Within r²SCAN, Pd3Hf on amorphous HfO2 (remark: a learned potential made the glass; this method failed a lab check: effective work function on HfO₂) is found to have a metal gate effective work function of 4.145 eV.

the Na$_{0.5}$K$_{0.5}$NbO$_3$–La$_{0.5}$Bi$_{0.5}$Al$_{0.75}$In$_{0.25}$O$_3$ heterointerface, pseudomorphic on SrTiO$_3$(001) was studied in a dielectric-dependent hybrid + SOC, where its barrier height for holes going from Na0.5K0.5NbO3 to La0.5Bi0.5Al0.75In0.25O3 equals -0.552 eV, its theoretical energy gap of Na0.5K0.5NbO3 equals 3.110 eV and its theoretical energy gap of La$_{0.5}$Bi$_{0.5}$Al$_{0.75}$In$_{0.25}$O$_3$ equals 4.112 eV.

Within r²SCAN+rVV10, zinc telluride (100)/barium indate (100) is found to have a smallest cross-interface atomic separation of 1.84 Å.

the silver aluminum sulfide (101)/copper indium sulfide (101) heterointerface, lattice match 2 was studied in r²SCAN+rVV10 with HSE06 band edges (remark: this method missed its lab check), where its barrier height for holes going from AgAlS$_2$ to CuInS$_2$ equals -0.87 eV and its barrier height for electrons going from CuInS$_2$ to AgAlS$_2$ equals 1.14 eV.

the indium monoselenide (0001) (P6$_3$/mmc)/In$_4$Sn$_3$O$_{12}$(001) heterointerface was studied in r²SCAN+rVV10 with HSE06 band edges, where its barrier height for holes going from InSe to In$_4$Sn$_3$O$_{12}$ equals 2.08 eV and its barrier height for electrons going from In$_4$Sn$_3$O$_{12}$ to InSe equals 0.42 eV.

Within r²SCAN with HSE06 band edges, the interface between Re$_3$B and zinc oxide (0001) (remark: this method failed its lab check) is found to have an n-type Schottky barrier height of 0.14 eV and a p-type Schottky barrier height of 2.36 eV.

Within r²SCAN with HSE06 band edges, PdSn3 on 6H-SiC(000-1) (remark: this method failed its lab check) is found to have an n-type Schottky barrier height of 2.36 eV and a p-type Schottky barrier height of 0.55 eV.

Within r²SCAN, Ag3Ru on amorphous ZrO2 (remark: a learned potential made the glass; this method failed a lab check: effective work function on HfO₂) is found to have a metal gate effective work function of 4.172 eV.

Within r²SCAN, WSi$_2$(110)/Si(111) contact with C dopant atoms on interfacial Si sites (1.95×10¹⁴ per cm²) (remark: the contact is strongly strained; a lone dopant may differ; an idealized interface; this method failed its lab check) is found to have an energy at the Si site in bulk WSi$_2$ relative to the main interface site of 3.08 eV.

palladium monotelluride (10-10)/cadmium cyanamide (01-12) was studied in r²SCAN+rVV10 (remark: this method failed a lab check: work of separation), where its separation work equals 0.37 J/m2.

Within r²SCAN, hafnium silicate with a beryllium metal gate (remark: a learned potential made the glass; this method failed a lab check: effective work function on HfO₂) is found to have a metal gate effective work function of 3.925 eV.

interfacial Sn occupying Ga or In lattice sites in the In$_{0.25}$Ga$_{0.75}$N/GaN(0001) heterostructure (0.95×10¹⁴ per cm²) was studied in r²SCAN, where its E$_{seg}$ (relative to bulk GaN) equals -0.34 eV and its E$_{seg}$ (relative to bulk In$_{0.25}$Ga$_{0.75}$N) equals -0.09 eV.

Re(0001) on Sr-ended SrSnO3(010) (orthorhombic perovskite structure) was studied in r²SCAN+rVV10 (remark: this method failed a lab check: a work of adhesion's change between two substrates), where its ideal work of separation (W$_{sep}$) equals 0.96 J/m2, its work of adhesion (limited to the metal's work of cohesion) equals 0.96 J/m2 and its wetting angle equals 134 deg.

alumina with an Ir$_3$Y metal gate was studied in r²SCAN (remark: a learned potential made the glass), where its vacuum work function of the electrode cleaved from the insulator equals 3.099 eV and its unrelaxed work of separation equals 2.221 J/m2.

Within r²SCAN+rVV10, tin monosulfide (100)/magnesium iodide (0001) is found to have a separation work of 0.22 J/m2, a smallest cross-interface atomic separation of 3.77 Å and an interfacial dipole energy of 0.17 eV.

Within r²SCAN+rVV10 with dielectric-dependent hybrid r²SCAN band edges, the Ga$_2$AsP(100) [zincblende (110)]/copper gallium diselenide (110) heterointerface (remark: not checked against measurements) is found to have a barrier height for holes going from Ga$_2$AsP to CuGaSe$_2$ of 0.01 eV and a barrier height for electrons going from CuGaSe$_2$ to Ga$_2$AsP of 0.54 eV.